Simulation summary

an O vacancy with added H near the interface of SiO2 on Si(001) (model 2), 0.8 Å into the Si from interface 1 by TASK (remark: one site in one model; the passivant doesn't stay bonded at the defect; includes a wider rearrangement of the stack; the same calculation in HSE06 missed its lab check) => trap energy ET − EV for the +1/0 transition, referenced to the Si valence band 0.13 eV, trap energy ET − EV for the 0/-1 transition, referenced to the Si valence band 0.76 eV